Computed values

formula  case  theory  remark  activation energy measured from the first image of the path [eV]  E(TS) − E(adsorbed products) [eV]
amorphous SiO2 with a surface OH density of 4.1 nm⁻²  reaction O-H* + O-Pd(hfac)* → (O)2Pd* + Hhfac (later ligand exchange; following O-H* + Pd(hfac)2 → O-Pd(hfac)* + Hhfac; the grafted Pd is bonded to one O and one OH of the surface), A_cell = 1.45 nm²  rev-vdW-DF2//r2SCAN+rVV10  r2SCAN+rVV10 missed its lab check on barriers; may be largely strain; one patch of a glass that a learned potential made  1.34  0.07